Br$_{2}$Cl$_{2}$Cs$_{2}$Pb [I4/mmm]
functional: HSE06
volume: 42.1 Å³/atom

Pt$_{4}$Si$_{4}$TiZr$_{2}$ [Immm]
functional: HISS
volume: 15.8 Å³/atom